Computed values

Compound; Space group; Case; Method; Lattice constant a [Å]; Lattice constant c [Å]; Density [g/cm³]; Mean distance to the nearest neighbour [Å]; Shortest distance from Hg to its first shell of neighbours [Å]; Longest distance from Hg to its first shell of neighbours [Å]
Cd3 Hg1 Se6 Zn2; P3m1; under biaxial strain of +1.5% in the (0001) plane; GGA-PBE; 4.327; 20.89; 5.599; 2.597; 2.693; 2.704